| Formula | Symmetry | System | Theory | Density of states within about 0.2 eV of the Fermi energy [states/eV per atom] |
|---|---|---|---|---|
| Mo5W4Zr | P4/mmm | - | HISS | 0.333 |
| Cu5Pd6Ta | - | (010)-oriented film, ~12 Å slab cut parallel to {110} of the tetragonal parent structure, with Au occupying the outermost Cu sites | HSE06 | 0.231 |
| ScB4 | P4/mbm | (1 0 0) facet, 6.9 Å slab | PBEsol | 0.175 |
| BiInS2 | - | (100)-oriented film, thickness ≈ 12 Å, indices referred to the ordered cell, Te substituted for the outermost S | HISS+SOC | 0.166 |